Calculated properties

| Crystal | Symmetry | Case | Theory | Remark | Result |
|---|---|---|---|---|---|
| 4-atom magnesium cluster on the (0001) surface of ruthenium | - | minimum-energy configuration found, non-reacted with the surface | RPBE | the same calculation in r2SCAN+rVV10 missed its lab check | −E_form per atom of the adsorbed cluster, relative to isolated adatoms (positive = stable) -0.07 eV; energy per atom above the bulk-metal reference -0.57 eV; energy released per atom on forming the adsorbed cluster from free gas-phase atoms (positive if exothermic) 1.91 eV; dissociation energy into adsorbed 2-atom and 2-atom clusters -0.14 eV |
| V_O near the interface of SiO2 on Si0.5Ge0.5(001), Si0.5Ge0.5 lattice-matched in plane to Si | - | 2.0 Å into the amorphous SiO2 from interface 1, total charge +1, reaction: among the atoms of Si-H-Si, a step that breaks Si-H and forms Si-Si and O-H | HISS | one path at one site in one model; a more direct path may be much lower; not checked against measurements | activation energy of the forward reaction 3.01 eV |
| gaseous AlCl3(PMe3) | - | name: trichloro(trimethylphosphine)aluminium | G0W0@ωB97X-D3(BJ)//ωB97X-D3(BJ) | - | IE of occupied level 1, numbered from the top with degenerate levels merged 10.4 eV |
| amorphous InGaZnO_x (In/Ga/Zn molar ratio 1/2/1) | - | O atom (bonded to 1 In and 3 Ga; 2.67 Å from the defect) at an O vacancy (charge 0; the missing O was bonded to 1 In and 3 Ga; nearest metals Ga at 1.4 Å, In at 2.0 Å, Ga at 2.3 Å, Ga at 2.6 Å and Ga at 3.5 Å) | HSE06 on r²SCAN geometries | such values missed their lab check; a learned potential made the glass; the sign means little, as η is near 1 | ¹⁷O NMR quadrupolar coupling parameter C_Q -3.26 MHz |
| single indium vacancy near the interface of fully strained In0.5Ga0.5As on (001)-oriented InP | - | 3.7 Å into the InP from interface 1, at a site bonded to 4 P, Fermi level at the VBM of In0.5Ga0.5As, against tetragonal In | r²SCAN | one site in one model; not checked against measurements | defect formation energy E_f for q = -2 4.40 eV; defect formation energy E_f for q = -3 4.70 eV |
| (101) face of alpha-cristobalite SiO2 carrying 4.9 hydroxyls per square nanometre as single silanols | - | Cl atom (in C2H5Cl3W; bonded to W; accepting an H bond from O; one of 3 alike) of the adsorbed product of the step O-WCl4* + BEt3 → O-WEtCl3* + BEt2Cl (earlier: WCl5 binds at O-H and loses Cl as HCl), adsorption density 0.61 nm⁻² | PBEsol ΔSCF on r²SCAN+rVV10 geometries | not checked against measurements; the product may have lower forms | Cl 2p3/2 XPS chemical shift referenced to the Cl atom bonded to H in the free HCl molecule -2.60 eV |
| the aqueous conversion of [As(H2PO4)2(OH)4]⁻ (octahedral, singlet, ligand bound by 2 phosphoryl O, protonated at phosphoryl O ×4) to [As(HPO4)(H2PO4)(OH)3]⁻ (trigonal bipyramidal, singlet, ligand bound by 2 phosphoryl O, protonated at phosphoryl O ×3) | - | balanced by liquid water; ligand, in any protonation state: phosphate | LC-ωPBE-D3(BJ)/SMD//B3LYP-D4 with no outer waters | not checked against measurements | Gibbs energy change under standard-state conditions at 25 °C 13.7 kJ mol⁻¹ |
| monoclinic HfO2 | P2_1/c, No. 14 | Lu-for-Hf substitution complexed with an Al-for-Hf substitution, charge state -1, total spin 1/2, approximate point group C1 | DD-PBE0 on HSE06 geometries | this charge is never the stable one | total aluminum spin population -0.01 electrons; total hafnium spin population -0.02 electrons; total lutetium spin population 0.01 electrons; total oxygen spin population 1.02 electrons |
| a-In-Zn-O (cation ratio In:Zn = 2:1) | - | O atom (neighbours In at 2.13 Å (which has 6 O), In at 2.17 Å (6 O), In at 2.17 Å (5 O); 2.62 Å from the defect) at an O vacancy holding two H (charge 0; as two H on metals; the missing O was bonded to 2 In and 2 Zn; nearest metals Zn at 2.1 Å, In at 2.3 Å, In at 2.5 Å, In at 3.0 Å and Zn at 3.3 Å) | r²SCAN | not checked against measurements; a learned potential made the glass; includes a lasting rearrangement of the glass; with the core hole its sign may differ | initial-state chemical shift of the O 1s binding energy from its mean in the defect-free film -0.72 eV; O 1s binding energy shift in the initial-state approximation, relative to the same atom without the defect -0.69 eV |
| Al at the coincidence interface of Ru(0001) with two sheets of graphene | - | 1 solute atom/0.82 nm², supercell matching 13:16 surface cells, rotation θ = 13.9°, ε(graphene) = -1%, -1% | rev-vdW-DF2 | the same calculation in r2SCAN missed its lab check; an idealized interface, with no sites tried inside the graphene | free-surface minus interface segregation energy per solute atom (Rice-Wang, negative = embrittling), with the solute on the Ru fracture surface -0.16 eV |
| amorphous In-Ga oxide (In:Ga = 1:5) | - | O atom (bonded to 1 In and 2 Ga; 3.13 Å from the defect) at interstitial H (charge +1; as a hydroxyl; nearest metals Ga at 2.5 Å, Ga at 2.6 Å, In at 2.8 Å, Ga at 2.8 Å and Ga at 2.8 Å) | r²SCAN | not checked against measurements; a learned potential made the glass; includes a lasting rearrangement of the glass; without the cell's charged background, about 0.2 eV higher per unit of positive charge; with the core hole its sign may differ | initial-state chemical shift of the O 1s binding energy from its mean in the defect-free film 0.42 eV; O 1s binding energy shift in the initial-state approximation, relative to the same atom without the defect -0.03 eV |
| H2O adsorbed on Al/Cu-terminated η2-CuAl(001) (axes b < c < a) | - | - | rev-vdW-DF2 | this method missed its lab check on binding energies | ΔG_ads (harmonic approximation, 200 °C, 10 Pa) 0.36 eV; ΔG_ads (harmonic approximation, 300 °C, 10 Pa) 0.58 eV; ΔG_ads (harmonic approximation, 400 °C, 10 Pa) 0.80 eV |
| hydroxylated anatase TiO2(001) surface (4.7 terminal OH/nm²) | - | surface Ti atom (bonded to 6 O; 1.4 Å below the adsorbate-free surface's top heavy atom; one of 2 alike) beside intact adsorbed butanal, adsorption density 0.78 nm⁻² | PBEsol ΔSCF on r²SCAN+rVV10 geometries | the real surface's full reconstruction is left out; its calibration, in a metal, may not carry over; at best metastable, as a reacted form is lower; a bond of the surface opens; less sure for a transition metal in a compound | E_B(Ti 2p3/2) (adsorbate-free surface E_vac = 0, calibrated to one experimental line) 463.14 eV |
| amorphous CaMgSi2O6 network | - | one N2 molecule, guest stationary in the most stable position of one cell, its centre 2.09 Å from the nearest atom of the empty glass, nearest guest–host pair N–O at 2.60 Å | r²SCAN+rVV10 | a learned potential made the glass; bonds of the glass change | molecular Bader charge -0.05 e; internuclear distance of the molecule's bond 1.115 Å; maximum host-atom displacement 0.82 Å; strain energy stored in the glass 0.33 eV |
| bare (100)-oriented germanium surface with asymmetric dimers in a primitive (2×2) pattern | - | Cl atom (in Cl2Ge; bonded to Ge, and to Ge of the surface; one of 2 alike) of reacted GeCl4 (split into Cl2Ge (on Ge) and 2 × Cl (on Ge)), adsorption density 0.78 nm⁻² | HSE06 ΔSCF on r²SCAN+rVV10 geometries | its lab check passed, but had no case like this; other products may be lower | E_B(Cl 2p3/2) (adsorbate-free surface E_vac = 0, calibrated to one experimental line) 203.72 eV |
| amorphous InGaZnO4 of low density (4.75 g/cm³) | - | O atom (bonded to 1 Ga and 2 Zn; 3.12 Å from the defect) at two interstitial H from a split H2 (charge 0; as one H on metal and a hydroxyl; the metals nearest to either H are Zn at 1.6 Å, Ga at 2.5 Å, Zn at 2.5 Å, Ga at 3.2 Å and In at 3.7 Å) | r²SCAN | such values missed their lab check; a learned potential made the glass | ¹⁷O NMR quadrupolar coupling parameter C_Q 3.81 MHz; EFG tensor asymmetry 0.78 |
| amorphous InGaZnO_x (In/Ga/Zn molar ratio 2/1/3) | - | Zn atom (bonded to 4 O; 3.26 Å from the defect) at an O vacancy (charge 0; the missing O was bonded to 1 In, 1 Ga and 1 Zn; nearest metals Ga at 1.7 Å, Zn at 1.7 Å, In at 2.2 Å, In at 3.0 Å and Zn at 3.3 Å) | r²SCAN | such values missed their lab check; a learned potential made the glass | ⁶⁷Zn quadrupole coupling C_Q (eQV_zz/h) 26.0 MHz; EFG tensor asymmetry 0.20 |
| Si(111) surface with each topmost Si atom bonded to one H atom | - | etch step (*Si)3Si• + C2F6(g) → (*Si)3SiF + CF3(CF2)(g) (the dangling bond taking F from C2F6), cell area 1.15 nm² | HSE06-D3(BJ)//r²SCAN+rVV10 | its k-points omit Γ, so the gap may be too wide | calculated initial thin-slab band gap including surface states 1.49 eV; pre-reaction highest occupied energy level of the slab with respect to vacuum -5.30 eV; energy of the lowest unoccupied state of the initial slab, referenced to vacuum -3.80 eV; calculated electronic gap of the thin slab model at the TS geometry, counting surface states 1.08 eV; calculated band gap E_g of the thin slab after reaction (surface states included, any gas-phase product removed) 1.84 eV; slab HOMO energy vs. vacuum after reaction, with any gas-phase product removed -5.50 eV |
| elementary step 1,3-cyclohexadiene* → cyclo[CH2CHCHCHCHCH]* + H* over Pt(111) | - | chd: 1,3-cyclohexadiene | optB88-vdW//rev-vdW-DF2 | the same calculation in rev-vdW-DF2 missed its lab check | forward barrier E_a,fwd, referenced to the adsorbed reactant 0.75 eV; transition-state energy referenced to the vapor-phase reactant -1.57 eV |
| pristine Cu(111) | - | Cl atom (in BCl2; bonded to B) of the adsorbed product of the step BCl3 → BCl2* + Cl*, adsorption density 1.14 nm⁻² | r²SCAN ΔSCF on r²SCAN+rVV10 geometries | its lab check passed, but had no case like this; the product may have lower forms | binding energy of the Cl 2p3/2 photoemission line (zero at the Fermi level, calibrated using one measured line) 199.00 eV |
| the reaction SiH3CH3* → SiH2CH3* + H* on Si/Ti-terminated Ti5Si3(0001) | - | - | harmonic transition-state theory on rev-vdW-DF2 | this method missed its lab check on barriers; the program warned about an electronic state; it probably has a faster way to split | log₁₀ of the forward rate constant k_f (s⁻¹) at 200 °C 9.0; log₁₀ of the forward rate constant k_f (s⁻¹) at 300 °C 9.7; log₁₀ of the forward rate constant k_f (s⁻¹) at 400 °C 10.3; log10 of the backward rate constant in site⁻¹ s⁻¹ at 300 °C and unit coverages 0.5; log10 of the reaction probability per gas-surface collision at 300 °C 0.0 |
| intragranular diffusion of C in bulk Mo | - | - | r²SCAN+rVV10 | the same calculation in r2SCAN missed its lab check | C interstitial migration energy barrier 1.34 eV |
| pristine (110) face of RuAl | - | ordered monolayer of the phosphonic acid C18H39O3P (R-PO(OH)2 → RPO3H* + ½ H2, R = octadecyl), molecular coverage 3.99 nm⁻², 1 per periodic cell | rev-vdW-DF2 | r2SCAN+rVV10's magnetism here may be an artefact | number of tail bonds in the gauche conformation 0 per cell; average number of bonds anchoring the adsorbate to the surface 2 per molecule; bond distance between the adsorbate O and the surface Al 1.91 Å; bond distance between the adsorbate O and the surface Ru 2.18 Å |
| isolated slab with 6 metal-atom layers built from bulk P21/c ZrO2 in the (-111) orientation | - | bare, doped with 1 Nb for Zr and 1 N for O per 44 Å² cell, dopants in the middle layers | r²SCAN+rVV10 | not checked against measurements | shortest Nb–N distance 1.97 Å; average change in host bond vectors far from the dopant sites 0.01 Å |